Compound	Symmetry	System	Theory	Remark	Result
nickel monoaluminide	Pm-3m, no. 221	Be diffusion via vacancies, on the Ni sublattice, in a pair with one Ni vacancy	PBEsol on r2SCAN geometries	not checked against measurements; an upper bound; activation energies built on it missed their lab check	migration barrier (in all three dimensions) 2.43 eV; top of the highest hop in which the guest moves (above the lowest guest-vacancy pair) 1.24 eV
amorphous InGaZnO4 (cooled at 3 K/ps)	-	In atom (bonded to 6 O at 2.06 to 2.39 Å), defect-free, quenched sample 6	LAK on r2SCAN geometries	such values missed their lab check, which had only other elements; a learned potential made the glass	quadrupole coupling C_Q of ¹¹⁵In 237 MHz
isolated Sb adatom at the B-type step (triangular microfacet) on Hf(0001)	-	-	transition-state theory on r2SCAN+rVV10 with PBEsol's prefactor	this method missed its lab check on barriers; the program warned about an electronic state; the slab's magnetism may be an artefact; the prefactor is assumed, and may be tenfold off	rate per path of descending the step by exchange (25 °C) 2.2e+10 s⁻¹; rate per path of descending the step by exchange (100 °C) 5.2e+10 s⁻¹
zinc blende AlN with Ga on 12.5% of the cation sites and Gd on 12.5% of the cation sites	-	stress-free, one quasi-random Al36Ga6Gd6N48 cell	r2SCAN+rVV10	not checked against measurements	energy relative to the wurtzite phase 41.1 meV per formula unit
near-interfacial V_O defect containing 2 added F atoms, a-HfO2 on a-SiO2	-	a-SiO2 side of interface 1, d = 5.5 Å	HISS	one site in one model; shallow levels aren't counted	stable charge across the gap of amorphous HfO2 0.00 e
Ga replacing As near the interface between pseudomorphic In0.5Ga0.5As and the InP(001) substrate	-	1.0 Å into In0.5Ga0.5As from interface 1, local environment 1 Ga + 3 In	HISS	one site in one model; not converged with the cell's size; the same calculation in HSE06 missed its lab check	transition level above valence band of In0.5Ga0.5As (0/-1) 0.56 eV
chlorinated α-Al2O3(0001) surface holding 5.1 bridging OH and 5.1 terminal Cl per nm²	-	surface O atom (bonded to 3 Al, and to Al of the adsorbate; 2.7 Å below the adsorbate-free surface's top heavy atom) beside the adsorbed product of the step O-H* + AlMe2(OiPr) → O-AlMe(OiPr)* + CH4, 0.73 nm⁻² coverage	r2SCAN on r2SCAN+rVV10 geometries	the product may have lower forms	Bader charge of O (ground state) -1.69 e; Bader charge of O (with the core hole, counting its charge) -0.97 e
gaseous NbF5(py)⁺	-	doublet, cation of: pentafluoro(pyridine)niobium	ωB97X-D3(BJ)	-	Hirshfeld spin population on the pyridine ligand 0.99
4H-silicon carbide	-	Be_{Si}-Ti_{Si} complex, 4H polytype, charge 0, spin 1, on the hexagonal site of Si and the quasi-cubic site of Si, about Cs symmetry, nucleus: Si with 4 C at 1.86 to 1.90 Å, 1.86 Å from the atom with the most spin, mean of 2 alike	PBEsol on HSE06 geometries	-	net spin on the atom (in its Voronoi cell) 0.005 electrons
amorphous In-Ga-Zn oxide (In:Ga:Zn = 2:1:1)	-	O atom (of those within 4 Å) whose 1s level changes most at an O vacancy (charge +2)	r2SCAN with a full core hole	such values missed their lab check; a learned potential made the glass; some sites aren't minima in HSE06; some sites include a lasting rearrangement of the glass	shift of the onset of the O K-edge absorption (relative to the same atom without the defect, mean over 34 sites) -0.07 eV; shift of the onset of the O K-edge absorption (relative to the same atom without the defect, lowest of 34 sites) -1.05 eV; shift of the onset of the O K-edge absorption (relative to the same atom without the defect, highest of 34 sites) 0.59 eV; scatter (1σ) of the shift of the onset of the O K-edge absorption (over 34 sites) 0.39 eV; shift of the onset of the O K-edge absorption (relative to the same atom without the defect, mean over the 4 sites where it's bonded to 2 In and 1 Ga) -0.17 eV; shift of the onset of the O K-edge absorption (relative to the same atom without the defect, mean over the 4 sites where it's bonded to 2 In, 1 Ga and 1 Zn) 0.02 eV
Sb atom inserted into amorphous Cu50Zr50	-	optimized from starting points in the largest free-volume pockets, avg. over sites	r2SCAN meta-GGA	a learned potential made the glass	Bader charge of Sb (at rest) -1.22 e; Bader volume of Sb (at rest) 26.5 Å³; magnetic moment of Sb (at rest) 0 μB; distance from Sb to its nearest atom (at rest) 2.63 Å
ferroelectric LiTaO3	R3c	Cl on O's site	HSE06 hybrid DFT	the host's gap is unsure; this method missed its lab check	transition level below conduction band (+1/0) 0.28 eV
Ge dangling bond (backed by three O) with added OH near the interface of nitrided GeO2 on Ge(001)	-	a-GeO2 side of interface 1, d = 5.1 Å	HSE06 hybrid DFT	one site in one model; the defect moves or rebonds away from this site; the site was built around H, so may be tight; a lower structure may be missing; not checked against measurements	passivation reaction energy (negative if exothermic) exchanging atoms with O2 molecules and H2 molecules (Fermi level at mid-gap of Ge) -4.00 eV; passivation reaction energy (negative if exothermic) from H2O, releasing 1/2 H2 (Fermi level at mid-gap of Ge) -1.39 eV
amorphous gallium zinc oxide with an atomic Ga:Zn ratio of 2:1	-	O atom (bonded to 2 Ga and 2 Zn; 2.80 Å from the defect) at an O vacancy (charge 0; the missing O was bonded to 2 Ga and 1 Zn; nearest metals Ga at 1.4 Å, Ga at 1.5 Å, Zn at 2.1 Å, Zn at 3.1 Å and Ga at 3.1 Å)	LAK on r2SCAN geometries	such values missed their lab check; a learned potential made the glass; the sign means little, as η is near 1	quadrupole coupling C_Q of ¹⁷O 3.46 MHz
amorphous indium gallium oxide with an atomic In:Ga ratio of 1:5	-	O atom (neighbours Ga at 1.82 Å (which has 4 O), Ga at 1.89 Å (5 O), In at 2.14 Å (6 O)), sample 6, generated by quenching, no defect introduced, smeared by 1 eV, energy axis anchored to the peak position measured for ZnO	r2SCAN with a full core hole	such values missed their lab check; a learned potential made the glass	onset of the O K-edge absorption (where the cross-section reaches 0.25 Mb) 532.39 eV; centroid of the O K-edge absorption (over 528 to 548 eV) 538.83 eV; peak energy of the O K-edge absorption (1st of 4 peaks) 534.1 eV; peak energy of the O K-edge absorption (2nd of 4 peaks) 536.3 eV; peak energy of the O K-edge absorption (3rd of 4 peaks) 538.8 eV; peak energy of the O K-edge absorption (4th of 4 peaks) 541.5 eV
wurtzite BeO	P63mc	Pd migration by the interstitial mechanism, path: the lowest for long-range travel within one plane, charge 0	DFT (PBEsol)	not checked against measurements	lowest principal value of the saddle's elastic dipole less the ground state's orientation average (positive if it expands the crystal) -2.9 eV; middle principal value of the saddle's elastic dipole less the ground state's orientation average (positive if it expands the crystal) 3.4 eV; highest principal value of the saddle's elastic dipole less the ground state's orientation average (positive if it expands the crystal) 6.4 eV